- Cd1 Te1, Re at the Cd position (Re_Cd), μ_tot(q = +1) = 0 μB, μ_tot(q = 0) = 1 μB, q = 0 in a metastable atomic configuration: DD-r2SCAN (remark: a lower electronic state was found; such values missed their lab check) PL FWHM (0 K, electron capture, initial charge +1) 0.12 eV, PL band width W(0 K) for hole capture by the 0 state 0.13 eV
- HfZrO4 in Pc, Al on Zr's site next to interstitial H, net spin 0 μB at charge 0 and 1 μB at charge -1: DD-r2SCAN (remark: one charge is never the lowest (negative U); the host also self-traps holes; such values missed their lab check) PL band width W(0 K) for hole capture by the -1 state 0.56 eV
- polar orthorhombic HfO2 in Pca21, Al at the Hf position (Al_Hf), total spin moment of 1 μB in the 0 charge state and 0 μB in the -1 charge state: HISS (remark: the same atoms are lower as another defect; such values missed their lab check) PL FWHM (0 K, electron capture, initial charge 0) 0.57 eV
- 4H-SiC in P63mc, Mg–Mg complex (Mg_Si–Mg_Si), Si_k–Si_k site pair, M(q = -2) = 2 μ_B, M(q = -3) = 1 μ_B: HISS (remark: the spin is unsure; the pair isn't bound at some charges; such values missed their lab check) PL FWHM (0 K, electron capture, initial charge -2) 0.47 eV, PL band width W(0 K) for hole capture by the -3 state 0.39 eV
- hexagonal La2O3 in P-3m1, C at the O position (C_O), total spin moment of 2 μB in the +2 charge state and 1 μB in the +1 charge state: HISS (remark: one charge is never the lowest (negative U); such values missed their lab check) PL FWHM (0 K, electron capture, initial charge +2) 0.46 eV
- alpha-Al2O3, Pt at the Al position (Pt_Al), total spin moment of 2 μB in the -1 charge state and 1 μB in the -2 charge state: hybrid DFT (HSE06) (remark: one charge is never the lowest (negative U); such values missed their lab check) PL band width W(0 K) for hole capture by the -2 state 0.59 eV
- As1 Ga1, Ag at the Ga position (Ag_Ga), total spin moment of 2 μB in the 0 charge state and 1 μB in the -1 charge state: DFT (r2SCAN) (remark: such values missed their lab check) PL band width W(0 K) for hole capture by the -1 state 0.08 eV
- C in Fd-3m, Li on C's site, net spin 1 μB at charge -2 and 0 μB at charge -3: hybrid DFT (HSE06) (remark: an unsure charge correction; such values missed their lab check) PL FWHM (0 K, electron capture, initial charge -2) 0.35 eV, PL band width W(0 K) for hole capture by the -3 state 0.26 eV
- monoclinic Ga2O3, Ca–vacancy complex (Ca_Ga–V_O), CN(Ga site) = 6 O at 2.00 Å on average, CN(O site) = 3 Ga at 1.87 Å on average, total moment 1 μ_B in the 0 charge state and 0 μ_B in the -1 charge state, using the metastable structure of the 0 charge state: HISS (remark: one charge is never the lowest (negative U); the host also self-traps holes; such values missed their lab check) PL band width W(0 K) for hole capture by the -1 state 0.54 eV
- rhombohedral LaAlO3, N at the O position (N_O), total spin moment of 1 μB in the 0 charge state and 0 μB in the -1 charge state: HISS (remark: such values missed their lab check) PL FWHM (0 K, electron capture, initial charge 0) 0.53 eV, PL band width W(0 K) for hole capture by the -1 state 0.51 eV
- Te1 Zn1, Sn at the Zn position (Sn_Zn), total spin moment of 0 μB in the +2 charge state and 1 μB in the +1 charge state: DFT (r2SCAN) (remark: such values missed their lab check) PL FWHM (0 K, electron capture, initial charge +2) 0.17 eV
- Si, Bi–Bi complex (Bi_Si–Bi_Si), total spin moment of 0 μB in the +2 charge state and 1 μB in the +1 charge state: DD-r2SCAN (remark: one charge is never the lowest (negative U); the pair isn't bound at some charges; such values missed their lab check) PL FWHM (0 K, electron capture, initial charge +2) 0.03 eV, PL band width W(0 K) for hole capture by the +1 state 0.05 eV